DFT results

- α-quartz SiO2 [P3221], Sb atom occupying a Si lattice site: r2SCAN, against HSE06's band edges donor depth below Ec 4.32 eV, energy of the defect's acceptor level (E_VBM = 0) 4.24 eV, ionisation energy of the defect's deepest level with respect to the closer band edge 3.54 eV